- V₅Pt (Cmmm), at the lattice parameters of V₅Ni: HSE minimum optical phonon frequency ω_min at the Γ point (imaginary modes negative) 156.0 cm-1
- Sc₂ZrPdCu₂Al₃ (Amm2): HSE (remark: doubtful: it relaxed to a cell whose proportions differ from the given one's by over 8%) theoretical VBM–CBM gap 0.00 eV
- FrCsAgGaF₆ (F4̄3m): r2SCAN+D3(BJ)-ATM Γ-point frequency of the computational cell's topmost phonon branch 511.1 cm-1, energy of mixing ΔE_mix (reference states: Fr₂AgGaF₆ and Cs₂AgGaF₆, both in space group Fm3̄m) 0.658 meV atom⁻¹
- Ca₃NP (P6₃/mmc): r²SCAN Γ-point frequency of the computational cell's topmost phonon branch 653.4 cm-1
- MnRe₃Ga₄Si₄ (I4mm), +3% [110] uniaxial strain: GAM minimum optical phonon frequency ω_min at the Γ point (imaginary modes negative) 124.9 cm-1
- TiPtSi (Pnma): HSE volume per atom 14.6 Å³ per atom
- YPd₄Ag (F4̄3m): PET-OMat-S (machine-learned potential) (remark: without LO-TO splitting) highest optical phonon frequency at Γ 283 cm-1
- PdRhIn₂ (Fm3̄m): DFT-LDA enthalpy of formation -0.48 eV per atom
- VPd₂Zn (P4/mmm): BLYP volume per atom 15.1 Å³ per atom
- MgCd3SeTe3 (Pmm2), +1% uniaxial strain along [010]: r²SCAN (remark: without LO-TO splitting) highest optical phonon frequency at Γ 263 cm-1
- LuAlTa₂O₈ (P2/m): GGA-PBEsol polycrystalline transverse sound velocity 3.483 km/s, ΘD (elastic) 512.8 K
- HfV₃Ru₄ (P4/mmm): HSE net spin moment 0.38 μ_B/atom